Calculated properties

rhombohedral Ag$_2$ZrCl$_6$ (R-3, no. 148) by r²SCAN+rVV10 shifted to the HSE06 gap → direct absorption onset at α = 1 μm⁻¹ 4.08 eV, calculated blueshift of the absorption onset from the bandgap 0.14 eV, direct absorption onset at α = 10 μm⁻¹ 4.13 eV, 589 nm absorption coefficient due to k-conserving transitions 0.00 per μm, ideal solar cell efficiency for a 0.5 μm thick absorber with direct absorption only 0.0 %
Ruddlesden-Popper Sr$_2$ZrO$_4$ by r²SCAN shifted to the HSE06 gap → direct absorption onset at α = 1 μm⁻¹ 5.68 eV, calculated blueshift of the absorption onset from the bandgap 0.95 eV, direct absorption onset at α = 10 μm⁻¹ 5.93 eV, 589 nm absorption coefficient due to k-conserving transitions 0.00 per μm, ideal solar cell efficiency for a 0.5 μm thick absorber with direct absorption only 0.0 %